Calculated properties

We ran DFT-PBEsol on the (11-20) surface of RbLiSnCl6 [P312] (6.5 Å film) and found that its calculated band-gap energy is 2.9 eV.